Computed values

Calculations on CH3C(CH)N* dissociation into CH3CN* and CH* on Mo(110) with optB88-vdW//rev-vdW-DF2 (remark: not checked against measurements) yield a reaction energy (each species adsorbed separately) of -0.59 eV.

Calculations on CCHCHCHC* dissociation into CHCHC* and CHC* on Ru(10-11) with RPBE//rev-vdW-DF2 (remark: not checked against measurements) yield a reaction energy (each species adsorbed separately) of 0.16 eV.

Calculations on the reaction [C2H3O2]* + Ru(dmbd)(CO)3 → [C2H3O2]Ru(dmbd)(CO)2* + CO (Ru(dmbd)(CO)3 = tricarbonyl(2,3-dimethylbutadiene)ruthenium) at a full inhibitor layer of acetic acid (bound by AcOH + OH* → C2H3O2* + H2O; 3.4 per nm²), less one molecule per cell, on amorphous SiO2 with 4.1 OH/nm² (1.45 nm² cell) with r2SCAN+rVV10 (remark: not checked against measurements; one patch of a glass that a learned potential made; the slab has a lower form) yield a reaction energy (from the separated reactants to the adsorbed products) of 0.61 eV and a reaction energy (from the separated reactants to the separated products) of 0.79 eV.